Simulation summary

HfTaS2Se2, nanosheet | PBEsol | N(E) within ~0.4 eV of E_F 0.352 states/eV per atom
rhombohedral Mo3PtSe4Te4 (R3m) | WC | N(E) within ~0.4 eV of E_F 0.391 states/eV per atom